DFT results

monoclinic P21/c ZrO2 with 3.12% cation-site Sr doping and 1.56% of O sites vacant for charge compensation, film constrained in plane to the (001) net of the polar phase, biaxially strained by +3%, own lowest-energy orientation, alloy modeled by one Zr31SrO63 SQS by r²SCAN+rVV10 => mean atomic charge of Sr from Bader analysis 1.60 e, mean atomic charge of Zr from Bader analysis 2.68 e, mean atomic charge of O from Bader analysis -1.34 e
monoclinic P21/c HfO2 with 3.12% cation-site Sr doping and 1.56% of O sites vacant for charge compensation, film constrained in plane to the (001) net of the polar phase, biaxially strained by -1%, own lowest-energy orientation, alloy modeled by one Hf31SrO63 SQS by r²SCAN+rVV10 => mean atomic charge of Sr from Bader analysis 1.59 e, mean atomic charge of Hf from Bader analysis 2.71 e, mean atomic charge of O from Bader analysis -1.36 e
polar orthorhombic (Pca21) Hf0.5Zr0.5O2 with Sr on 3.12% of the cation sites and compensating vacancies on 1.56% of the O sites, (111) film, +3% epitaxial strain, one Zr16Hf15SrO63 SQS supercell by r²SCAN+rVV10 => mean atomic charge of Sr from Bader analysis 1.60 e, mean atomic charge of Hf from Bader analysis 2.73 e, mean atomic charge of Zr from Bader analysis 2.69 e, mean atomic charge of O from Bader analysis -1.36 e
antipolar Pbca-ZrO2 with 6.25% of the host cations replaced by strontium and 3.12% of the oxygen sites left vacant to compensate, no applied stress, one SQS realization with cell contents Zr30Sr2O62 by r²SCAN+rVV10 => mean atomic charge of Sr from Bader analysis 1.61 e, mean atomic charge of Zr from Bader analysis 2.68 e, mean atomic charge of O from Bader analysis -1.35 e